At the r²SCAN level, the (100) surface of VNi [P4/nmm] (8.8 Å film) shows a surface energy per unit area of 2.99 J/m^2.
According to HSE, the neutral Ni vacancy (VNi) in In1 Li1 Ni1 Zr1 [F-43m] (32-atom cell) has a theoretical largest Eg near the Fermi energy of 0.482 eV and a theoretical E_gap (HOMO-LUMO) of 0.482 eV.